Crystal; Symmetry; Case; Method; Result
CaRuO3; P6322; Y(Ca), 1 in 6; SevenNet-l3i5 (machine-learned potential); substitution energy -1.95 eV
Ga3Al2As4Sb; C2; -; DFT-PBEsol; calculated band gap 0.49 eV
Hf9Ti3Ga4N2; I4mm; -; DFT-PBEsol; "density of states within about 0.4 eV of the Fermi level 0.958 states/eV per atom; energy of mixing from Ti6Ga2N and Hf6Ga2N in the P4/mmm structure 6.511 meV/atom"
Hf3Zr3AuSb2; P31m; Bi substituting for Sb, 1 in 6; DFT (LDA); density of states within about 0.4 eV of the Fermi level 0.681 states/eV per atom